Ag2InGaTe3Se in P1, temperature: 900, bands: hse06, carriers: holes, doping: 19; perturbation theory (r2SCAN); ε∞ (AMSET input) 9.5
SnGeSe4 in P4122, temperature: 900, bands: hse06, carriers: holes, doping: 19; perturbation theory (r2SCAN); ε∞ (AMSET input) 10.0
tungsten molybdenum telluride WMoTe4 in P-6m2, temperature: 900, bands: hse06, carriers: electrons, doping: 19; perturbation theory (r2SCAN); ε∞ (AMSET input) 14.9
tin arsenide SnAs2 in Pbam, temperature: 900, bands: hse06, carriers: holes, doping: 19; perturbation theory (r2SCAN); ε∞ (AMSET input) 14.4